With HSE06, we obtain for a Sr vacancy (V$_{Sr}$) in PSbSr$_2$Zn (P2$_1$/m, monoclinic) (Wyckoff 2e, x = 0.19, y = 0.25, z = 0.4) a transition level above valence band (0/-2) of 0.16 eV and a transition level below conduction band (0/-2) of 0.83 eV.
With r2SCAN with HSE06 band edges, we obtain for Si-site P (P$_{Si}$) in FO$_{17}$Pr$_5$Se$_3$Si$_2$ (P$\bar{1}$, triclinic) (2i, frac. coords. 0.12 0.72 0.38, growth conditions minimizing the defect's E$_{form}$) a formation energy with Fermi level at valence band top (charge +1) of -2.59 eV, a formation energy with Fermi level at valence band top (charge 0) of 1.14 eV and a formation energy with Fermi level at valence band top (charge -1) of 5.03 eV.
With r2SCAN with HSE06 band edges, we obtain for a native S interstitial (S$_{i}$) in P$_2$S$_6$Zn (C2/c, monoclinic) (remark: further charges may be stable) a unpaired electrons (charge 0) of 0.00, a unpaired electrons (charge -1) of 1 and a unpaired electrons (charge -2) of 0.00.
With r²SCAN, we obtain for the (10-10) surface of K2Mg2Si2O7 (P-31m) (ending in KMg over 2 O, from the bulk band edges) an electron affinity of -1.55 eV.
Calculations on the (011) surface of NbPS (Immm) (ending in S over P) with r²SCAN yield a tensile surface stress averaged over directions of 3.4 N/m.
With r2SCAN with HSE06 band edges, we obtain for a Rb vacancy (V$_{Rb}$) in BaO$_9$RbScSi$_3$ (P2$_1$/c, monoclinic) (remark: further charges may be stable) an emission width at 300 K (electron capture at charge 0) of 0.80 eV.
Calculations on the Au$_2$V$_3$ (103) surface (I4/mmm, tetragonal) (a half layer of V termination above V and Au) with r²SCAN yield a surface energy of 1.77 J/m2.
Calculations on S-site F (F$_{S}$) in Cu$_2$Ga$_2$S$_3$Te (C2, monoclinic) (4c (0.25, 0.28, 0.75)) with HSE06 yield a transition level above valence band (+1/-1) of 1.21 eV and a transition level below conduction band (+1/-1) of 0.56 eV.
Calculations on the CuLaO$_8$W$_2$ (10$\bar{1}$) surface (P$\bar{1}$, triclinic) (O termination above O, from the bulk band edges) with HSE06 yield an electron affinity of 3.68 eV.
Calculations on O on As's site in IrAs3 (Im-3) with DD-RSH-CAM yield a transition level above valence band (0/-1) of 0.00 eV and a transition level below conduction band (0/-1) of 0.51 eV.
With HSE06, we obtain for the (112) surface plane of orthorhombic CdO4S (Cmcm) (terminated by O over O and O, from the bulk band edges) an ionization potential of 9.06 eV.
Calculations on a single zinc impurity atom in B2 CoFe with r²SCAN (remark: it replaces Fe) yield a heat of solution at saturation of -0.07 eV and a change of volume of 0.0 Å³ per solute atom.
With HSE06, we obtain for a random mixed crystal of (Ta$_{0.625}$V$_{0.375}$)$_2$O$_5$ (C2/c, monoclinic) a computed band gap with spin-orbit coupling of 3.19 eV.
With r2SCAN+rVV10 with HSE06 band edges, we obtain for In-site Mg (Mg$_{In}$) in AgInTe$_4$Zn$_2$ (I$\bar{4}$2m, tetragonal) (at the allowed chemical potentials that minimize its formation energy) a formation energy with Fermi level in mid gap of 0.12 eV.
With r²SCAN, we obtain for a self-trapped hole (STH) in Ba$_4$Hf$_3$O$_{10}$ (I4/mmm, tetragonal) a trapping energy of 0.47 eV, a level above valence band of 1.45 eV, a distortion energy of 0.98 eV and a hopping barrier of 0.07 eV.
Calculations on a neutral Ag vacancy in Hf2Ag (I4/mmm) (Ag-rich) with r²SCAN yield a unrelaxed formation energy of 1.66 eV and a change of net moment of 0.0 μB.